formula & symmetry & system & theory & lowest zone-center optical phonon frequency (negative if imaginary) [cm-1] \\
\hline
tetragonal Nb4 Si4 Ta1 Ti1 & #83 & biaxially strained by +0.5% in the (001) plane & SevenNet-0 (machine-learned potential) & 68.36 \\